## magnesium cadmium zinc telluride (MgCdZnTe3) (Cm)
r2SCAN+D3(BJ) results
calculated E_g: 1.95 eV

## Y4AgAl3 intermetallic (Pmmm), fixed Sc4AgAl3 cell
LDA results
calculated E_g: 0.00 eV

## ZnMgSi2P4 (I-4)
PBEsol results
calculated E_g: 1.19 eV

## RbTlInNbTe4 (I222)
PBE0 results
calculated E_g: 2.27 eV

## beryllium copper chloride (BeCu2Cl4) (I-42m)
HSE03 results
calculated E_g: 3.70 eV

## CsBrF6 (R-3m), +2.25% (11-20) biaxial strain
HSE06 results
calculated E_g: 5.26 eV

## Nb3Ti4Mo intermetallic (P4/mmm)
WC results
calculated E_g: 0.00 eV

## Ca2Mn4PbGe3 (Amm2)
PBEsol results
calculated E_g: 0.00 eV

## Mg4PbSeTe4 (I4/mmm)
HISS+SOC results
calculated E_g: 1.06 eV

## nickel palladium silicide (NiPdSi4) (P4/mmm)
HSE06 results
calculated E_g: 0.00 eV

## orthorhombic ZnSiN2 (Pna21)
HSE12s results
calculated E_g: 5.11 eV

## α-GeTe (R3m), -0.5% (0001) biaxial strain
BLYP results
calculated E_g: 0.58 eV
experiment: unstrained GeTe (R3m): optical gap = 0.5 eV